When Rb2InScS4 (space group P2/m) is calculated with r²SCAN+D3(BJ)-ATM, the E_f is -1.62 eV per atom. When Au3N (space group Pm-3m) is calculated with SCAN (remark: doubtful: it includes the strain energy of another functional's geometry), the E_f is 0.89 eV per atom. We ran r²SCAN on Y3Zr (space group Pmm2, #25) and found that its E_f is 0.09 eV per atom. We ran PBEsol on Au5Mn (space group Cmmm, #65) and found that its E_f is -0.02 eV per atom. We ran r²SCAN on GeS2Sr (space group Pm, #6) (remark: doubtful: it includes the strain energy of another functional's geometry) and found that its E_f is -1.36 eV per atom. We ran r²SCAN on Cl6RbSbSr (space group P312, #149) and found that its E_f is -1.89 eV per atom. When Sc2AuO2 (space group I4/mmm) is calculated with r²SCAN, the E_f is -2.75 eV per atom. We ran r²SCAN+D3(BJ) on BiPSe2I2 (space group Pm) and found that its E_f is -0.34 eV per atom. When CaSb (space group P6_3/mmc, #194) is calculated with r²SCAN, the E_f is -1.08 eV per atom. When Sr3SnSe4 (space group Cmmm) is calculated with PBEsol, the E_f is -1.64 eV per atom. We ran PET-OMat-S (machine-learned potential) on ordered Rb0.5Cs0.5Br (space group R-3m, #166) and found that its E_f is -1.89 eV per atom. We ran HSE06 on As3GaIn5PSb2 (space group P1, #1) and found that its E_f is -0.29 eV per atom. When Cd2CuGaS4 (space group I-4, #82) is calculated with SCAN (remark: doubtful: it includes the strain energy of another functional's geometry), the E_f is -0.72 eV per atom. When Br3K2Na (space group I4/mmm, #139) is calculated with SCAN (remark: doubtful: it includes the strain energy of another functional's geometry), the E_f is -1.99 eV per atom. We ran vdW-DF3-opt2 on Sn2SiGe5 (space group Cm) and found that its E_f is 0.05 eV per atom. When Ba3MgAg2 (space group P4/mmm) is calculated with r²SCAN+SOC, the E_f is -0.16 eV per atom.